Computed values

Calculations on La4S2TeSeH4 [#12] with r²SCAN yield a mean Se–neighbor distance (12 nearest neighbors) of 3.190 Å and a mean Te–neighbor distance (12 nearest neighbors) of 3.209 Å.